First-principles data

hydroxylated w-ZnO(0001) with a bridging OH coverage of 5.6 nm⁻², surface Zn atom (bonded to 3 O, and to O of the adsorbate; 1.4 Å below the adsorbate-free surface's top heavy atom) beside the adsorbed product of the step O-SnMe(NMe2)2* + H2O → O-SnMe(NMe2)(OH)* + HNMe2 (earlier: SnMe(NMe2)3 binds at O-H and loses NMe2 as HNMe2), θ = 0.92 nm⁻² by PBEsol ΔSCF on r²SCAN+rVV10 geometries (remark: its lab check passed, but had no case like this; the slab has an unscreened polarization field; the slab's own field lowers the top's lines by roughly 0.2 eV against the substrate's; the product may have lower forms) -> core-level Zn 2p3/2 binding-energy shift (relative to the substrate's own line) 0.05 eV